DFT results

## SnTe2 (P63mc)
r2SCAN+rVV10 results
single-crystal elastic constant C11: 73.3 GPa
single-crystal elastic constant C12: 34.0 GPa
single-crystal elastic constant C13: 23.1 GPa
single-crystal elastic constant C33: 29.5 GPa
single-crystal elastic constant C44: 8.2 GPa

## As$_2$MnRhSr (I$\bar{4}$m2)
r²SCAN results
single-crystal elastic constant C11: 129 GPa
single-crystal elastic constant C12: 39.7 GPa
single-crystal elastic constant C13: 54.4 GPa
single-crystal elastic constant C33: 78.4 GPa
single-crystal elastic constant C44: 29.9 GPa
single-crystal elastic constant C66: 35.3 GPa

## Hg$_3$STe$_2$ (Cmc2$_1$)
r2SCAN+rVV10 results
single-crystal elastic constant C44: 11.0 GPa
single-crystal elastic constant C55: 10.6 GPa
single-crystal elastic constant C66: 11.7 GPa

## CuAg4 (I4/mmm)
r²SCAN results
single-crystal elastic constant C11: 166 GPa
single-crystal elastic constant C12: 71.0 GPa
single-crystal elastic constant C13: 99.4 GPa
single-crystal elastic constant C33: 129 GPa
single-crystal elastic constant C44: 48.1 GPa
single-crystal elastic constant C66: 21.0 GPa

## Fe$_3$Hf$_4$Ru (P4/mmm)
r²SCAN results
single-crystal elastic constant C11: 335 GPa
single-crystal elastic constant C12: 88.4 GPa
single-crystal elastic constant C13: 84.1 GPa
single-crystal elastic constant C33: 346 GPa
single-crystal elastic constant C44: 69.0 GPa
single-crystal elastic constant C66: 77.7 GPa

## TiW3 (Fm-3m)
r²SCAN results
single-crystal elastic constant C11: 398 GPa
single-crystal elastic constant C12: 195 GPa
single-crystal elastic constant C44: 82.1 GPa

## LiO$_5$S$_2$Ti$_2$Y$_2$ (Immm)
r²SCAN results
single-crystal elastic constant C44: 82.2 GPa
single-crystal elastic constant C55: 45.9 GPa
single-crystal elastic constant C66: 89.1 GPa

## AgBaPtSn$_2$ (P4/nmm)
r²SCAN results
single-crystal elastic constant C11: 124 GPa
single-crystal elastic constant C12: 31.2 GPa
single-crystal elastic constant C13: 59.1 GPa
single-crystal elastic constant C33: 109 GPa
single-crystal elastic constant C44: 28.1 GPa
single-crystal elastic constant C66: 22.7 GPa